DFT results

Formula  System  Method  Remark  (0/-1) charge transition level above the VBM of amorphous La2O3 [eV]
interstitial O near the interface of amorphous La2O3 on amorphous SiO2  3.3 Å into the amorphous La2O3 from interface 1, bonded to 3 La + 1 O at charge 0, bonded to 4 La at charge -2  HISS  one site in one model; a metastable level in HSE06; the defect moves or rebonds away from this site; the same calculation in HSE06 missed its lab check  2.75